Simulation summary

| Compound | Functional | Remark | E_seg relative to the same defect in bulk TiN (negative = bound) [eV] |
|---|---|---|---|
| diffusion of the pair of substitutional Cu and a vacancy on Ti sites along the Σ11 (113)[1-10] symmetric tilt grain boundary in rock-salt TiN | GGA-PBEsol | not checked against measurements | -2.17 |